DFT results

r²SCAN+rVV10 run on InAlPSb [Pmm2], neutral P antisite on the In site (site 2 of 3), supercell size: 24 atoms finished: net spin magnetic moment per cell = 0.000 Bohr magnetons, maximum site-projected spin moment = 0.000 Bohr magnetons
MACE-MPA-0 (machine-learned potential) run on Cr12SnSi3 [Fm-3] finished: incompressibility = 222 GPa